| Formula | Space group | Theory | Energy of mixing ΔE_mix (reference states: BaSrTe2 and BaCaTe2, both in space group R-3m) [meV/atom] |
|---|---|---|---|
| Ba2 Ca1 Sr1 Te4 | P2/m, monoclinic | PET-MAD-S 1.6 (machine-learned potential) | 4.423 |